Simulation summary

Crystal	Symmetry	Method	Result
AgSbP₂O₈	P3̄, No. 147	HSE06	calculated band gap Eg 4.2 eV
Ta₂CrTe₆	P1̄, No. 2	r2SCAN+rVV10	elastic constant C24 -8.4 GPa; elastic constant C25 1.2 GPa; elastic constant C26 -10.2 GPa; elastic constant C34 -5.7 GPa; elastic constant C35 -12.4 GPa; elastic constant C36 2.7 GPa
C11H15ClN2O2	P21/m	r2SCAN+rVV10	ΔE(VB1–VB2) 0.06 eV
RuNbTa₂	P4/mmm, No. 123	r2SCAN	elastic constant C11 351 GPa; elastic constant C12 201 GPa; elastic constant C13 144 GPa; elastic constant C33 410 GPa; elastic constant C44 80.6 GPa; elastic constant C66 139 GPa
Ru₅NbTa₆	Immm, No. 71	r2SCAN	imaginary part of the interband dielectric function at 3 eV 25; imaginary part of the interband dielectric function at 5 eV 15
Y2RhB10	Pbam	r2SCAN	volume-normalized absorption cross section of a small nanosphere in water (400–700 nm) 13 μm²/μm³; volume-normalized absorption cross section of a small nanosphere in water (700–1350 nm) 7.5 μm²/μm³
Rb₇GdFe₆O₃₄P₈	P1̄, No. 2	r2SCAN+U shifted to the HSE06 gap	589 nm refractive index for polarization 46° off the c-axis 1.71; n (λ = 589 nm, E at 55° to b) 1.73; principal refractive index at 589 nm (45° from a) 1.76
NH₄EuS₂O₈	P2₁/c, No. 14	r2SCAN+rVV10	Eu 4f electron count per atom (filled states) 6.2; occupied Eu 4f band center relative to the valence band maximum -0.87 eV; S 3p electron count per atom (filled states) 1.2; occupied S 3p band center relative to the valence band maximum -6.08 eV; O 2p electron count per atom (filled states) 4.8; occupied O 2p band center relative to the valence band maximum -2.79 eV